DFT results

r²SCAN gives PtCu2Zn5 (I4/mmm) a calculated band gap with spin-orbit coupling of 0.00 eV. r2SCAN+U+rVV10 predicts that MoC3OS2Cl7 (Pc) has a hole mass (at 11° from [101]) of 23 m_e and a hole mass (at 12° from [10−1]) of 30 m_e.